We ran r2SCAN on a neutral Rh-on-Y antisite defect (RhY) in Rh3Sc2Y (P4/mmm) (24-atom cell) and found that its mean outward shift of the defect site's first shell of neighbours is -0.035 Å and its largest shift of a host atom is 0.155 Å.
When a neutral P vacancy (site 1 of 6) in In4P3As (Pm) (32-atom cell) is calculated with r2SCAN, the mean outward shift of the defect site's first shell of neighbours is -0.141 Å and the largest shift of a host atom is 0.580 Å.